When a Ge dangling bond (backed by three O) after F addition, near the GeO2/Ge(110) interface (2.0 Å deep in a-GeO2, measured from interface 2) is calculated with r2SCAN meta-GGA (remark: one site in one model; shallow levels aren't counted; a lower structure may be missing), the stable charge across the gap of Ge is 0.00 e.

We ran HSE06 hybrid DFT on near-interfacial oxygen vacancy in the HfO2/Ge(001) system (0.2 Å into the amorphous HfO2 from interface 2, the lower (001) face of Ge against HfO2, at a site bonded to 2 Ge + 1 Hf) (remark: one site in one model; shallow levels aren't counted; includes a wider rearrangement of the stack) and found that its stable charge across the gap of Ge is 0.00 e.